DFT results

| compound | symmetry | method | average nearest-neighbor distance at the 6-coordinate Li site [Å] |
|---|---|---|---|
| ClLiO₂ | No. 15 | PBEsol | 2.239 |
| I₄LiRb₂Tl | No. 10 | HSE06 | 3.260 |
| LiAuO2 | C2/m | HSE06 | 2.240 |